Simulation summary

| Compound | System | Functional | Shortest Cl-Rh contact [Å] | Bader charge q_B of the Cl impurity [e] | Normal expansion relative to the clean grain boundary [Å] |
|---|---|---|---|---|---|
| Cl at the Σ11 (113)[1-10] symmetric tilt grain boundary in fcc Rh | substituting for Rh, 1.19 solute atoms per nm² | r2SCAN meta-GGA | 2.34 | -0.41 | 0.03 |